Formula, Case, Method, Remark, Result
amorphous In-Ga-Zn oxide (In:Ga:Zn = 1:3:6), "O atom (bonded to 1 Ga and 2 Zn at 1.80 to 1.99 Å), defect-free, quenched sample 7", LAK on r2SCAN geometries, such values missed their lab check; a learned potential made the glass, C_Q(¹⁷O) 3.33 MHz
amorphous gallium zinc oxide with an atomic Ga:Zn ratio of 1:5, "O atom (bonded to 4 Zn; 3.57 Å from the defect) at an O vacancy holding one H (charge +1; as H on metal; the missing O was bonded to 1 Ga and 3 Zn; nearest metals Ga at 1.8 Å, Zn at 2.0 Å, Zn at 2.5 Å, Zn at 2.7 Å and Ga at 3.2 Å)", HSE06 on r2SCAN geometries, such values missed their lab check; a learned potential made the glass, C_Q(¹⁷O) 2.33 MHz
amorphous In-Zn oxide (In:Zn = 1:2), "O atom (bonded to 2 In and 2 Zn; 3.47 Å from the defect) at an O vacancy (charge 0; the missing O was bonded to 5 Zn; nearest metals Zn at 1.7 Å, Zn at 1.8 Å, Zn at 2.0 Å, Zn at 2.1 Å and Zn at 2.5 Å)", r2SCAN, such values missed their lab check; a learned potential made the glass; it may ionize in a larger cell, C_Q(¹⁷O) -3.54 MHz; electric-field-gradient (EFG) asymmetry η 0.33
amorphous indium zinc oxide with an atomic In:Zn ratio of 2:1, "O atom (bonded to 4 In; 2.93 Å from the defect) at an O vacancy holding two H (charge +2; as one H on metal and a hydroxyl; the missing O was bonded to 4 In; nearest metals In at 1.9 Å, In at 2.4 Å, In at 2.5 Å, In at 2.9 Å and Zn at 3.5 Å)", LAK on r2SCAN geometries, such values missed their lab check; a learned potential made the glass, C_Q(¹⁷O) 2.47 MHz